Calculated properties

Y2Pt2In3 (C2/m, monoclinic) | PBEsol | bulk modulus: 102 GPa
(010)-oriented BaAg2VS4 surface (I222, orthorhombic), film thickness 7.0 Å | HSE06 (remark: doubtful) | calculated band gap: 1.81 eV
Sr2Au2PAs (P-6m2, hexagonal), Au(As) (q = 0), 24-site supercell | HISS+SOC | calculated gap between filled and empty levels: 0.000 eV
AgCu4Sn (F-43m, cubic), Ge(Sn), substituted fraction x = 1/4 | PBEsol | density of states within about 0.4 eV of the Fermi level: 0.371 states/eV per atom
Sc2AsSe (P4/mmm, tetragonal), As(Sc) (q = 0) (next to 4 As and 2 Se), 32-atom supercell, referenced to the pure elements | r2SCAN+SOC | formation energy: 5.08 eV
Ag3Al5 (Cm, monoclinic) | HSE06 | density of states within about 0.2 eV of the Fermi level: 0.190 states/eV per atom
MnSe (R-3m, rhombohedral), Va(Se) (q = 0) (site 1 of 2), 24-site supercell, μ_Se at the Se-rich limit | MS1 (remark: not the ground state; doubtful: it includes the strain energy of another functional's geometry) | formation energy: 3.37 eV
In3GaTe3S (Cm, monoclinic) | rev-vdW-DF2 | volume: 32.3 Å³ per atom
YSc6InSiN7 (P1, triclinic), large pair separation | HSE06 (remark: doubtful: it includes the strain energy of another functional's geometry) | interaction energy of the pair (negative for attraction): -1.967 eV
Hf3AlN (Cmcm, orthorhombic), F(N), substituted fraction x = 1/6 | HISS | density of states within about 0.4 eV of the Fermi level: 0.374 states/eV per atom
AsNbO4 (P-1), sheet, 1 layer | SevenNet-0+D3(BJ) (machine-learned potential) | cleavage energy: 0.40 J/m²
Hf2Zr2SnS10 (C2/m, monoclinic), freestanding sheet, 1 layer thick | r2SCAN (remark: doubtful: it includes the strain energy of another functional's geometry) | formation energy: -1.52 eV per atom
Bi3SbSe3Te3 (Cm), Sn substituting for Bi (site 1 of 3), 1 in 12 | SCAN | calculated widest gap near the Fermi level: 0.380 eV | calculated gap between filled and empty levels: 0.000 eV
SrAuBiSe3 (P21/m) | PET-MAD-S 1.6+D3(BJ) (machine-learned potential) | formation energy: -0.95 eV per atom
(0001)-oriented Cu2HfP2 surface (P-3m1, trigonal), film thickness 12.1 Å | r2SCAN | mean distance to the nearest neighbour: 2.329 Å | distance between the film's outermost nuclei: 9.838 Å | shortest distance between two atoms: 2.197 Å
CuPbAsO4 (P-1, triclinic), Cu(Pb) (q = 0), 28-site supercell | r2SCAN | calculated widest gap near the Fermi level: 2.083 eV | calculated gap between filled and empty levels: 0.034 eV
(10-10)-oriented Ta2NbP3 surface (R32, rhombohedral), film thickness 8.2 Å | PBEsol | surface energy: 2.77 J/m²
In4Sc2Ag5Pd (I4mm, tetragonal) | r2SCAN | calculated band gap: 0.00 eV
LaAsP (P21/c, monoclinic) | r2SCAN+SOC | formation energy: -1.24 eV per atom
InSnSe3 (P-31m) | r2SCAN+D3(BJ) | calculated band gap: 0.42 eV
Mn3Al5 (P4/mmm, tetragonal) | PET-OMat-S (machine-learned potential) | volume: 13.2 Å³ per atom
Ag2CoAlF7 (Imma, orthorhombic), O(F) (next to 2 Co), substituted fraction x = 1/28 | r2SCAN+rVV10 | net spin moment of the cell: 13 μB | largest spin moment on one atom: 2.831 μB
Cd4HgS4Se (P1, triclinic), As(S) (site 4 of 4), substituted fraction x = 1/16 | r2SCAN | calculated widest gap near the Fermi level: 0.789 eV | calculated gap between filled and empty levels: 0.000 eV
(10-11)-oriented Cu2SnP2 surface (P-3m1, trigonal), film thickness 11.8 Å | r2SCAN | density of states within about 0.2 eV of the Fermi level: 0.403 states/eV per atom